Computed values

With HSE12s, we obtain for PtIr8 [I4/mmm] a computed energy band gap of 0.0 eV.

Calculations on the (101) surface of La4YAu5 [P4/mmm] (14.4 Å film) with r²SCAN yield a surface energy per unit area of 1.0 J m-2.

Calculations on the (1 0 0) surface of AlScN2 [P4/nmm] (t_film = 12.3 Å) with GGA-PBEsol yield a surface energy per unit area of 2.6 J m-2.

Calculations on W2ReS3Se3 [Cm] with r2SCAN+D3(BJ)-ATM (remark: doubtful: it includes the strain energy of another functional's geometry) yield a formation energy of -0.6 eV atom⁻¹.

Calculations on HfZrSe3 [R-3] with DFT-LDA yield a DOS near E_F (about ±0.4 eV) of 0.498 states/eV per atom.

With PET-MAD-S 1.6 (machine-learned potential), we obtain for CuHfSc [I4mm] a V/N of 19 A^3/atom.

Calculations on MnCaCl6 [C2] with BEEF-vdW yield a computed energy band gap of 1.3 eV.

Calculations on the (100) surface of CaRhBi [Pnma] (14.6 Å film) with HSE (remark: doubtful: this k-mesh is coarse for a metal) yield a work function Φ of 4.1 eV.

With HISS, we obtain for the (1 0 0) surface of trirutile NiSb2O6 (t_film = 4.7 Å) a max. atomic spin moment m_s of 1.771 μB.

With MACE-MPA-0 (machine-learned potential), we obtain for Pd6RhPtMn [Cm] (remark: not the ground state) a formation energy of -0.1 eV atom⁻¹.

With HSEsol, we obtain for the (110) surface of Fe6CoPt2Ni [P4mm] (7.7 Å film) a DOS near E_F (about ±0.2 eV) of 0.253 states/eV per atom, a spin polarisation of the electronic states near the Fermi level of -22.83 % and a max. atomic spin moment m_s of 3.571 μB.

Calculations on GaCu2Ni3 [Cmmm] with r2SCAN+rVV10 yield a V/N of 11 A^3/atom.

Calculations on Mg4Au5Cu [P4/mmm] with HSE yield a DOS near E_F (about ±0.4 eV) of 0.238 states/eV per atom.

With PBE0-1/3, we obtain for In4PAs2Sb [P-42m] a computed largest energy gap near the Fermi level of 1.313 eV and a computed energy of the lowest unoccupied state relative to the highest occupied state of 1.313 eV.

With rSCAN, we obtain for Ta_Pt in Al3Pt2 [P-3m1] (on 1 of 18 sublattice sites) a DOS near E_F (about ±0.4 eV) of 0.267 states/eV per atom.

With BLYP, we obtain for In3Cu2Au3Pd [P-62m] (remark: doubtful: it includes the strain energy of another functional's geometry) a formation energy of 0.0 eV atom⁻¹.

With HSE, we obtain for the (0 0 1) surface of IrAsTe [P2_1/c] (t_film = 12.4 Å) a computed energy band gap of 0.6 eV.

Calculations on a 2D sheet of SnHfS4 [C2/c] (1-layer) with HSE06+D3 yield a CBM effective mass of 0.44 m_e.

Calculations on the (110) surface of PtNiSb4 [P2/m] (12.6 Å film) with rVV10 yield a DOS near E_F (about ±0.2 eV) of 0.337 states/eV per atom.

Calculations on the (10-10) surface of RhYMg [P-62m] (t_film = 12.5 Å) with TASK yield a DOS near E_F (about ±0.2 eV) of 0.380 states/eV per atom.

Calculations on Mo2PbCaO8 [I-4] with HSE yield a CBM effective mass of 1.76 m_e.

Calculations on the (1 0 1) surface of VSmO4 [I4_1/a] (t_film = 9.3 Å) with GGA-PBEsol yield a surface energy per unit area of 0.8 J m-2.

Calculations on the (1 0 0) surface of Al2Ir2La [P4/nmm] (t_film = 10.7 Å) with GGA-PBEsol yield a work function Φ of 4.0 eV.

Calculations on the (10-10) surface of Mg2K2Si2O7 [P-31m] (t_film = 8.8 Å) with GGA-PBEsol yield an electron affinity of 0.9 eV.